Simulation summary

[LAK on r2SCAN geometries] amorphous indium gallium zinc oxide with an atomic ratio of In:Ga:Zn = 3:2:1, O atom (bonded to 2 In and 1 Ga; to 2 In and 2 Ga without the defect; 2.57 Å from the defect) at interstitial H (charge -1; as a hydroxyl; nearest metals Ga at 2.4 Å, In at 2.7 Å, Ga at 2.8 Å, Ga at 3.0 Å and Ga at 3.0 Å) (remark: such values missed their lab check; a learned potential made the glass; metals trap two of the electrons, and in HSE06 such forms are almost never as stable as charge +1): nuclear quadrupole coupling constant C_Q of ¹⁷O = 2.98 MHz
[LAK on r2SCAN geometries] In-Zn-O in the amorphous phase (In:Zn at. ratio 2:1), In atom (bonded to 5 O; 3.87 Å from the defect) at an O vacancy (charge +2; the missing O was bonded to 4 In; nearest metals In at 2.1 Å, In at 2.3 Å, In at 2.5 Å, In at 2.6 Å and In at 3.3 Å) (remark: such values missed their lab check, which had only other elements; a learned potential made the glass): ¹¹⁵In NQCC (C_Q) = -187 MHz
[RPBE//r2SCAN+rVV10] α-cristobalite SiO2(101) with 4.9 single silanols per nm², reaction O-Ta(NMe2)4* → O-Ta(NMe2)2(NMeCH2)* + HNMe2 (hydrogen transfer between ligands; following O-H* + Ta(NMe2)5 → O-Ta(NMe2)4* + HNMe2; the grafted Ta is bonded to one O of the surface), 1.63 nm² cell (remark: not checked against measurements): energy of reaction including desorption of the gaseous product = 0.25 eV, ΔE_r (to separated products, best site found) = -0.03 eV, ΔE_rxn to the adsorbed products, prior to product desorption = 0.66 eV, E_des of the gas-phase product = -0.41 eV
[optB86b-vdW on r2SCAN geometries] hexagonal TaN (space group P-62m), vacancy-mediated cobalt diffusion, on Ta's site, paired with a vacancy of Ta (remark: not checked against measurements; a lower path may be missing; activation energies built on it missed their lab check): migration energy along [001] = 3.39 eV, maximum saddle-point energy of the dopant-moving jumps, with the lowest dopant–vacancy pair as zero = 0.98 eV
[r²SCAN] AlN, silicon-hafnium pair (Si(Al)–Hf(Al)), in its lowest form at each charge (remark: not checked against measurements): algebraically smallest eigenvalue of P_ij, the elastic dipole tensor, in the 0 charge state (positive if the crystal expands) = 7.4 eV, middle principal value of the elastic dipole tensor P_ij at q = 0 (positive = expands the crystal) = 10.5 eV, highest principal component of the elastic dipole tensor, P_max (charge state 0, positive for expansion of the host) = 13.3 eV
[rev-vdW-DF2] dissociation of adsorbed cyclo[CH(O)CHCHCH₂CHCH] into cyclo[CH(O)CHCHCHCHCH]* and H* on Rh(100): r(C···H) of the scissile bond in the transition structure = 1.62 Å, imaginary frequency of the transition state (magnitude, rigid slab) = 798 cm⁻¹, q_Bader(ads) at the TS = -0.60 e, ZPE difference between transition state and initial state = -0.17 eV
[harmonic transition-state theory on RPBE//rev-vdW-DF2] the reaction Ir(CH2CHCH2)2* → Ir(CH2CHCH2)(CH2CHCH)* + H* on Ir(111): decadic logarithm of the forward rate coefficient in s⁻¹ at 200 °C = 8.5, decadic logarithm of the forward rate coefficient in s⁻¹ at 300 °C = 9.3, decadic logarithm of the forward rate coefficient in s⁻¹ at 400 °C = 9.8, log10 of the site-normalized backward rate constant in s⁻¹ at unit coverages, 300 °C = 6.1
[rev-vdW-DF2] solid Co(hfac)2(H2O)2, molecular crystal, space group C2/c, 2 formula units per primitive cell (remark: the crystal has an imaginary mode): average length of the Co–O bonds = 2.051 Å, nearest O–H distance between neighboring molecules = 1.76 Å, nearest F–H distance between neighboring molecules = 2.32 Å, nearest C–H distance between neighboring molecules = 2.69 Å, nearest Co–O distance between neighboring molecules = 3.66 Å
[RPBE+D4] Cl substituting for Al at the coincidence interface of NiAl(110) with two sheets of graphene, one solute atom per 1.04 nm², matched at 9:20 surface cells, rotated by 30°, graphene strained by 0.8% and -1.2% (remark: not checked against measurements; an idealized interface, with no sites tried inside the graphene; the solute relaxes over 1 Å off that site): solute segregation energy to the energetically preferred site from a substitutional site in bulk NiAl (negative if bound) = -3.24 eV
[HISS] corundum (Al₂O₃), molybdenum at an interstitial site (Moᵢ), net spin 1 μB at charge +1 and 0 μB at charge 0 (remark: such values missed their lab check): FWHM at 0 K of the luminescence from electron capture by a centre of charge +1 = 0.75 eV, free-to-bound emission linewidth at 0 K (hole capture in charge state 0) = 0.76 eV
[rev-vdW-DF2] the reaction CH3O* → HCHO* + H* on Al/Ru-terminated RuAl(110) (remark: not checked against measurements): Δ_rE for separately adsorbed species = -0.19 eV
[HSE06] ZnO, sulfur-nitrogen pair (S(O)–N(O)), charge +2, spin 1/2, about C1 symmetry, nucleus: O with 4 Zn at 1.95 to 2.00 Å, 3.85 Å from the atom with the most spin: a_iso(¹⁷O) = -14.0 MHz, axial component of the ¹⁷O hyperfine tensor, (A∥ − A_iso)/2 = -6.52 MHz, eQV_zz/h at the ¹⁷O nucleus = -1.04 MHz, η_Q = 0.24, spin density integrated over the atom's Voronoi cell = 0.040 electrons, s-orbital spin population in the atom's PAW sphere = 0.002 electrons
[PBEsol] perovskite BaZrO3 with 1 Si for Zr in 8 formula units, stress-free, space group P1, pseudocubic axes a ≤ b ≤ c (remark: not checked against measurements; its symmetry isn't settled): unit cell parameter a = 4.128 Å, lattice constant b = 4.135 Å, lattice parameter c = 4.136 Å, cell volume per formula unit = 70.59 Å3, average cation–anion–cation bond angle between linked octahedra = 173.0 deg
[r²SCAN] cubic BeSe (space group F-43m), in tension along [100], other stresses relaxed: Young's modulus E in the linear elastic regime = 104 GPa
[ωB97X-D3(BJ)] the transition state of the gas-phase ligand exchange MoH2(EtCp)2 + AlH3 → MoH3(EtCp) + AlH2(EtCp), singlet path, step 1 of 2: absolute value of the imaginary frequency = 378 cm⁻¹, additional inter-reactant Mo–Al bond distance = 3.07 Å, Mayer bond order of the additional Mo–Al bond between the two reactants = 0.22, Hirshfeld fragment charge (first reactant) = 0.25 e
[r²SCAN] hexagonal SiC (4H, P6₃mc) with 3.0×10²¹ S atoms/cm³ occupying 6.25% of the Si positions, periodic array of neutral dopants, site beside 4 C (quasi-cubic), at the undoped r2SCAN lattice, site symmetry m, no spin-orbit coupling (remark: not checked against measurements): calculated average position of the impurity-derived gap band with respect to the valence band top = 1.43 eV, calculated lower edge of the impurity band (IB) in the bandgap relative to E_V = 0.43 eV, calculated upper limit of the impurity-induced band of gap states above the valence band maximum (VBM) = 1.92 eV, occupancy of the in-gap impurity band = 100 %, percentage sulfur character of the dopant-induced band in the gap = 28 %, contribution from the neighbours of S to the impurity band in the band gap = 43 %
[PBEsol on rescaled r2SCAN geometries] additional F atom in a-TaC, in one cell, at the highest saddle of the easiest endless path, with nearby atoms Ta 1.97, Ta 2.12, C 2.15 Å away, without zero-point energy (remark: not checked against measurements; an unconverged hop may be higher; for H in metallic glasses such barriers are mostly above the measured ones; a learned potential made the glass): E_a,perm (per atom, vs. F₂ gas) = -0.01 eV
[RPBE//r2SCAN+rVV10] bare monoclinic ZrO2(-111), ligand transfer O* + COCl2 → O-COCl* + Cl*, which hands Cl to a top Zr atom (originally bonded to 6 O), 1.33 nm² cell (remark: not checked against measurements): adsorption energy of the reactant in the initial state, negative when bound = 0.19 eV, reaction energy referenced to the separated reactants = -1.42 eV
[CCSD(T) with a fixed core hole on r2SCAN+rVV10 geometries] gaseous fluorotrimethylsilane (SiMe3F), C atom (bonded to 3 H and Si; one of 3 alike), isolated molecule: C 1s binding energy shift relative to C bonded to 4 H in gas-phase CH₄ = -0.72 eV
[r2SCAN+rVV10] NiCl₂(10-14) plus one NiCl₂ unit, reaction Ni* + TMEDA(g) → Ni(TMEDA)* (TMEDA = tetramethylethylenediamine) at the added Ni atom (originally bonded to 4 Cl), 1.44 nm² cell (remark: not checked against measurements): reaction energy of ligand uptake = -2.97 eV
[rev-vdW-DF2] clean h-La₂O₃(0001) surface, ordered monolayer of the amine C10H6F17N (R-NH2 → RNH2*, R = 1H,1H,2H,2H-perfluorodecyl) (remark: this kind of calculation missed its lab check): coverage Γ of lowest E per molecule (tested at 2.49, 2.99 and 3.74) = 2.99 molecules/nm²
[r2SCAN+rVV10] non-crystalline HfO₂ carrying 6.7 OH per nm² of surface, C atom (bonded to 3 H and N) of intact adsorbed HNEtMe, coverage 0.84 per nm² (remark: one small patch, and a learned potential made the glass): smallest bonded C–H distance = 1.09 Å, max. C-H bond distance = 1.10 Å, d_C-N = 1.47 Å, height h above the top non-H atom of the adsorbate-free slab = -1.2 Å
[r²SCAN] Si-site V near the boundary between SiO₂ and polar-face 4H-SiC, 1.3 Å into the 4H-SiC from interface 2, the C face, (000-1), of 4H-SiC against SiO2, at a site bonded to 4 C, Fermi level at the VBM of 4H-SiC, against bcc V and Si (remark: one site in one model; includes a wider rearrangement of the stack; not converged with the cell's size; not checked against measurements): ΔE_f, charge state -2 = 6.67 eV, ΔE_f, charge state -3 = 9.78 eV
[HSE06] 3C-SiC (space group F-43m), Al on Si's site next to a vacancy of Si, in the lowest form on its migration path (remark: the pair may not be bound; not checked against measurements): lowest principal value of the elastic dipole tensor for q = -1, E_F = E_VBM (positive = expansive) = -19.1 eV, intermediate principal value of the elastic dipole tensor (positive = expansive) for charge state -1, Fermi level at the VBM = -18.1 eV, elastic dipole tensor, max. principal value (q = -1, E_F at VBM, > 0 for expansion) = 11.3 eV